{"compound": "YCu2Si2", "space_group": "No. 139", "method": "RPBE + Boltzmann transport", "remark": "the same calculation in r2SCAN missed its lab check", "EMFP at 295 K, ∥ a (ρλ product / phonon-limited resistivity) [nm]": 16.5, "λc at 295 K, electron mean free path from (ρλ)_c/ρph,c [nm]": 13.7, "a-axis electron mean free path at 295 K (current-weighted average) [nm]": 17.5, "electron mean free path along [001], weighted by contribution to the current, at 295 K [nm]": 14.5}
{"compound": "C14 Cu2Cd", "method": "RPBE + Boltzmann transport", "remark": "the same calculation in r2SCAN missed its lab check", "EMFP at 295 K, ∥ a (ρλ product / phonon-limited resistivity) [nm]": 13.6, "λc at 295 K, electron mean free path from (ρλ)_c/ρph,c [nm]": 13.0, "a-axis electron mean free path at 295 K (current-weighted average) [nm]": 15.1, "electron mean free path along [001], weighted by contribution to the current, at 295 K [nm]": 13.8}
{"compound": "D019 Al3Y", "space_group": "No. 194", "method": "RPBE + Boltzmann transport", "remark": "the same calculation in r2SCAN missed its lab check", "EMFP at 295 K, ∥ a (ρλ product / phonon-limited resistivity) [nm]": 10.1, "λc at 295 K, electron mean free path from (ρλ)_c/ρph,c [nm]": 10.3, "a-axis electron mean free path at 295 K (current-weighted average) [nm]": 10.9, "electron mean free path along [001], weighted by contribution to the current, at 295 K [nm]": 11.1}
{"compound": "Al2NiSc", "space_group": "Cmcm", "method": "PBEsol + Boltzmann transport", "remark": "the same calculation in r2SCAN missed its lab check", "EMFP at 295 K, ∥ a (ρλ product / phonon-limited resistivity) [nm]": 9.31, "electron mean free path in the b direction at 295 K, as the ρλ product over the electron-phonon resistivity [nm]": 7.19, "λc at 295 K, electron mean free path from (ρλ)_c/ρph,c [nm]": 9.04, "a-axis electron mean free path at 295 K (current-weighted average) [nm]": 10.3, "current-weighted electron mean free path along the b axis at 295 K [nm]": 8.08, "electron mean free path along [001], weighted by contribution to the current, at 295 K [nm]": 9.67}
{"compound": "CsCl-type MgAu", "method": "r2SCAN + SOC + Boltzmann transport", "remark": "the same calculation in r2SCAN missed its lab check", "phonon-limited electron mean free path at 295 K, calculated as ρλ divided by the phonon-limited resistivity [nm]": 12.8, "current-weighted electron mean free path at 295 K [nm]": 13.7}
{"compound": "Heusler ScCu2In", "space_group": "No. 225", "method": "r2SCAN + SOC + Boltzmann transport", "remark": "the same calculation in r2SCAN missed its lab check", "phonon-limited electron mean free path at 295 K, calculated as ρλ divided by the phonon-limited resistivity [nm]": 9.55, "current-weighted electron mean free path at 295 K [nm]": 10.3}
{"compound": "CsCl-type ScCu", "method": "RPBE + Boltzmann transport", "remark": "the same calculation in r2SCAN missed its lab check", "phonon-limited electron mean free path at 295 K, calculated as ρλ divided by the phonon-limited resistivity [nm]": 5.18, "current-weighted electron mean free path at 295 K [nm]": 5.35}
{"compound": "Pb", "space_group": "Fm-3m", "method": "r2SCAN + Boltzmann transport", "remark": "the phonons aren't converged; the lattice has imaginary phonons at 295 K in one or more functionals", "phonon-limited electron mean free path at 295 K, calculated as ρλ divided by the phonon-limited resistivity [nm]": 4.59, "current-weighted electron mean free path at 295 K [nm]": 5.26}
{"compound": "rutile iridium(IV) oxide", "method": "RPBE + Boltzmann transport", "remark": "the same calculation in r2SCAN missed its lab check", "EMFP at 295 K, ∥ a (ρλ product / phonon-limited resistivity) [nm]": 13.4, "λc at 295 K, electron mean free path from (ρλ)_c/ρph,c [nm]": 12.1, "a-axis electron mean free path at 295 K (current-weighted average) [nm]": 15.2, "electron mean free path along [001], weighted by contribution to the current, at 295 K [nm]": 12.7}
{"compound": "CaCu4In", "space_group": "F-43m", "method": "PBEsol + Boltzmann transport", "remark": "the same calculation in r2SCAN missed its lab check", "phonon-limited electron mean free path at 295 K, calculated as ρλ divided by the phonon-limited resistivity [nm]": 8.70, "current-weighted electron mean free path at 295 K [nm]": 9.81}
{"compound": "Pd5AgP", "space_group": "No. 123", "method": "r2SCAN + SOC + Boltzmann transport", "remark": "the same calculation in r2SCAN missed its lab check", "EMFP at 295 K, ∥ a (ρλ product / phonon-limited resistivity) [nm]": 14.2, "λc at 295 K, electron mean free path from (ρλ)_c/ρph,c [nm]": 11.7, "a-axis electron mean free path at 295 K (current-weighted average) [nm]": 15.3, "electron mean free path along [001], weighted by contribution to the current, at 295 K [nm]": 12.9}
{"compound": "Ru2Si", "space_group": "No. 62", "method": "r2SCAN + Boltzmann transport", "remark": "this method missed its lab check; the mean free path is too short for Boltzmann transport to be reliable", "EMFP at 295 K, ∥ a (ρλ product / phonon-limited resistivity) [nm]": 2.73, "electron mean free path in the b direction at 295 K, as the ρλ product over the electron-phonon resistivity [nm]": 3.53, "λc at 295 K, electron mean free path from (ρλ)_c/ρph,c [nm]": 3.09, "a-axis electron mean free path at 295 K (current-weighted average) [nm]": 3.20, "current-weighted electron mean free path along the b axis at 295 K [nm]": 4.16, "electron mean free path along [001], weighted by contribution to the current, at 295 K [nm]": 3.55}
{"compound": "YNi2Si2", "space_group": "No. 139", "method": "RPBE + Boltzmann transport", "remark": "the same calculation in r2SCAN missed its lab check", "EMFP at 295 K, ∥ a (ρλ product / phonon-limited resistivity) [nm]": 5.50, "λc at 295 K, electron mean free path from (ρλ)_c/ρph,c [nm]": 6.73, "a-axis electron mean free path at 295 K (current-weighted average) [nm]": 6.62, "electron mean free path along [001], weighted by contribution to the current, at 295 K [nm]": 7.59}
{"compound": "L12 MgAg3", "method": "r2SCAN + SOC + Boltzmann transport", "remark": "the same calculation in r2SCAN missed its lab check", "phonon-limited electron mean free path at 295 K, calculated as ρλ divided by the phonon-limited resistivity [nm]": 28.1, "current-weighted electron mean free path at 295 K [nm]": 29.0}
{"compound": "FeSi-type PtAl", "method": "RPBE + Boltzmann transport", "remark": "the same calculation in r2SCAN missed its lab check", "phonon-limited electron mean free path at 295 K, calculated as ρλ divided by the phonon-limited resistivity [nm]": 13.3, "current-weighted electron mean free path at 295 K [nm]": 15.9}
{"compound": "beta-molybdenum monoboride", "space_group": "No. 63", "method": "r2SCAN + Boltzmann transport", "remark": "this method missed its lab check", "EMFP at 295 K, ∥ a (ρλ product / phonon-limited resistivity) [nm]": 5.77, "electron mean free path in the b direction at 295 K, as the ρλ product over the electron-phonon resistivity [nm]": 6.39, "λc at 295 K, electron mean free path from (ρλ)_c/ρph,c [nm]": 5.44, "a-axis electron mean free path at 295 K (current-weighted average) [nm]": 6.24, "current-weighted electron mean free path along the b axis at 295 K [nm]": 7.12, "electron mean free path along [001], weighted by contribution to the current, at 295 K [nm]": 6.46}
{"compound": "Heusler LuCu2In", "method": "r2SCAN + SOC + Boltzmann transport", "remark": "the same calculation in r2SCAN missed its lab check", "phonon-limited electron mean free path at 295 K, calculated as ρλ divided by the phonon-limited resistivity [nm]": 9.67, "current-weighted electron mean free path at 295 K [nm]": 10.4}
{"compound": "CsCl-type MgRh", "space_group": "No. 221", "method": "PBEsol + Boltzmann transport", "remark": "the same calculation in r2SCAN missed its lab check", "phonon-limited electron mean free path at 295 K, calculated as ρλ divided by the phonon-limited resistivity [nm]": 15.3, "current-weighted electron mean free path at 295 K [nm]": 16.4}
{"compound": "indium metal", "space_group": "No. 139", "method": "PBEsol + Boltzmann transport", "EMFP at 295 K, ∥ a (ρλ product / phonon-limited resistivity) [nm]": 10.6, "λc at 295 K, electron mean free path from (ρλ)_c/ρph,c [nm]": 9.90, "a-axis electron mean free path at 295 K (current-weighted average) [nm]": 10.9, "electron mean free path along [001], weighted by contribution to the current, at 295 K [nm]": 10.5}
{"compound": "D022 HfGa3", "space_group": "I4/mmm", "method": "r2SCAN + Boltzmann transport", "remark": "this method missed its lab check", "EMFP at 295 K, ∥ a (ρλ product / phonon-limited resistivity) [nm]": 13.1, "λc at 295 K, electron mean free path from (ρλ)_c/ρph,c [nm]": 13.2, "a-axis electron mean free path at 295 K (current-weighted average) [nm]": 13.8, "electron mean free path along [001], weighted by contribution to the current, at 295 K [nm]": 13.8}
{"compound": "Pt2CdZn", "space_group": "No. 123", "method": "r2SCAN + Boltzmann transport", "remark": "this method missed its lab check", "EMFP at 295 K, ∥ a (ρλ product / phonon-limited resistivity) [nm]": 33.4, "λc at 295 K, electron mean free path from (ρλ)_c/ρph,c [nm]": 35.9, "a-axis electron mean free path at 295 K (current-weighted average) [nm]": 36.0, "electron mean free path along [001], weighted by contribution to the current, at 295 K [nm]": 37.9}
{"compound": "L12 NbRu3", "method": "PBEsol + Boltzmann transport", "remark": "the same calculation in r2SCAN missed its lab check; the mean free path is too short for Boltzmann transport to be reliable", "phonon-limited electron mean free path at 295 K, calculated as ρλ divided by the phonon-limited resistivity [nm]": 4.00, "current-weighted electron mean free path at 295 K [nm]": 5.23}
{"compound": "Heusler Ni2HfAl", "space_group": "Fm-3m", "method": "r2SCAN + SOC + Boltzmann transport", "remark": "the same calculation in r2SCAN missed its lab check; the mean free path is too short for Boltzmann transport to be reliable", "phonon-limited electron mean free path at 295 K, calculated as ρλ divided by the phonon-limited resistivity [nm]": 2.52, "current-weighted electron mean free path at 295 K [nm]": 3.02}
{"compound": "elemental ruthenium", "method": "PBEsol + Boltzmann transport", "EMFP at 295 K, ∥ a (ρλ product / phonon-limited resistivity) [nm]": 7.87, "λc at 295 K, electron mean free path from (ρλ)_c/ρph,c [nm]": 7.54, "a-axis electron mean free path at 295 K (current-weighted average) [nm]": 9.49, "electron mean free path along [001], weighted by contribution to the current, at 295 K [nm]": 9.00}